r2SCAN meta-GGA run on Lu3CuO6 (P-1), -3% uniaxial strain along [010] finished: computed lowest direct band-gap energy E_dir = 0.991 eV
r2SCAN meta-GGA run on tetragonal BaAuSeF (P4/nmm) finished: computed lowest direct band-gap energy E_dir = 0.778 eV
r2SCAN+D3(BJ)-ATM run on orthorhombic C12H8O4S4 (C2221), +1.2% biaxial strain in the (001) plane finished: computed lowest direct band-gap energy E_dir = 1.765 eV
TASK run on monoclinic SrPbSCl2 (P2/m) finished: computed lowest direct band-gap energy E_dir = 3.502 eV
HSE06 hybrid DFT run on orthorhombic Ca3CdO4 (Pmmm) finished: computed lowest direct band-gap energy E_dir = 4.151 eV
DFT-LDA run on triclinic C6H16O14 (P-1), -0.5% biaxial strain in the (001) plane finished: computed lowest direct band-gap energy E_dir = 5.807 eV
r2SCAN meta-GGA run on rhombohedral BiAlO3 (R3c), +1% biaxial strain in the (10-10) plane finished: computed lowest direct band-gap energy E_dir = 3.395 eV
HSE06 hybrid DFT run on trigonal Sb3GaN4 (P3m1) finished: computed lowest direct band-gap energy E_dir = 1.319 eV